perovskite rubidium trifluoromanganate by r2SCAN+U -> average partial charge on rubidium by Bader partitioning 0.90 e, average partial charge on manganese by Bader partitioning 1.64 e, average partial charge on fluorine by Bader partitioning -0.85 e
Mg2FeO2(BO3) (space group Pbam) by r2SCAN+U -> average partial charge on magnesium by Bader partitioning 1.76 e, average partial charge on iron by Bader partitioning 1.92 e, average partial charge on boron by Bader partitioning 2.41 e, average partial charge on oxygen by Bader partitioning -1.57 e
CaFe2Al2B (space group P4/mmm) by r2SCAN -> average partial charge on calcium by Bader partitioning 1.34 e, average partial charge on iron by Bader partitioning -0.96 e, average partial charge on aluminum by Bader partitioning 0.68 e, average partial charge on boron by Bader partitioning -0.77 e
SrLaZn4 (space group Imm2) by r2SCAN -> average partial charge on strontium by Bader partitioning 1.30 e, average partial charge on lanthanum by Bader partitioning 1.33 e, average partial charge on zinc by Bader partitioning -0.66 e
MgZr5 (space group Cm, No. 8) by r2SCAN -> average partial charge on magnesium by Bader partitioning 1.32 e, average partial charge on zirconium by Bader partitioning -0.25 e
protactinium metal (Pa) (space group I4/mmm, No. 139) by r2SCAN -> average partial charge on protactinium by Bader partitioning 0.00 e
C10H14O5 (space group Cc, No. 9) by r2SCAN+rVV10 -> average partial charge on carbon by Bader partitioning 0.52 e, average partial charge on hydrogen by Bader partitioning 0.06 e, average partial charge on oxygen by Bader partitioning -1.19 e
KFeNpN3 (space group P-1) by r2SCAN -> average partial charge on potassium by Bader partitioning 0.82 e, average partial charge on iron by Bader partitioning 1.16 e, average partial charge on neptunium by Bader partitioning 2.22 e, average partial charge on nitrogen by Bader partitioning -1.40 e